Simulation summary

a normal Si-Si bond with added hydrogen near the Si(001)/SiO2 interface in model 3 (1.6 Å into the Si from interface 1) was studied in DFT-HSE06 (remark: one site in one model; the defect moves or rebonds away from this site; not checked against measurements), where its binding energy ΔE_b at E_F − E_V(Si) = 0 (reference: H interstitial 8.3 Å into the Si, positive for a bound state) equals 0.72 eV.